Calculated properties

Formula  Case  Method  Remark  Result
Ir(acac)3* + H* → Ir(acac)2* + Hacac* on Ir(100)  Hacac: acetylacetone (enol), acac: acetylacetonate  harmonic transition-state theory on RPBE//rev-vdW-DF2  only an estimate, as no saddle converged  log₁₀(k_1/s⁻¹), forward step, per site with θ = 1 for each adsorbed reactant, T = 200 °C -10.0; log₁₀(k_1/s⁻¹), forward step, per site with θ = 1 for each adsorbed reactant, T = 300 °C -5.8; log₁₀(k_1/s⁻¹), forward step, per site with θ = 1 for each adsorbed reactant, T = 400 °C -2.9; log10 of the reverse rate coefficient in s⁻¹ per surface site at 300 °C, for unit coverages of the reacting species -15.5
the reaction Rh(acac)(CO)2* → Rh(CO)2* + acac* on Rh(111) precovered with 11.4 Al per nm²  1.57 nm² cell, acac: acetylacetonate  harmonic transition-state theory on r2SCAN+rVV10//rev-vdW-DF2  the same calculation in rev-vdW-DF2 missed its lab check on clean surfaces' barriers; the surface itself rearranges; a bond is so stretched that an adsorbate may be little more than its pieces; it may split as it lands; the layer has a lower arrangement that the search missed; the barrier may be far too high, as the path may not begin at the reactant's lowest pose; the layer rearranges into a higher form than its reference, and a lower one may exist; the search may have missed a lower arrangement of the layer; the slab's lower magnetic state isn't used; may be too fast, as any rise to the separated fragments isn't counted  lg(k_fwd/s⁻¹) at 200 °C 7.6; lg(k_fwd/s⁻¹) at 300 °C 8.4; lg(k_fwd/s⁻¹) at 400 °C 9.1